When La3B2C2N2 (C2/m) is calculated with r2SCAN, the ΔH_f is -1.0 eV atom⁻¹. When HfS2Se4Sn2 (P3m1) is calculated with r²SCAN+D3(BJ), the elastic stiffness c13 is 10.23 GPa, the elastic stiffness c33 is 30.66 GPa, the elastic stiffness c44 is 8.62 GPa and the ν (Hill average) is 0.238. When PtNb2S6 (C2/m) (-2.4% biaxial strain in the (001) plane) is calculated with r²SCAN+D3(BJ), the average volume per atom is 18 Å3/atom. We ran optPBE-vdW on Mn5Ti4W (P4/mmm) and found that its net magnetization is 0.1 μB/atom.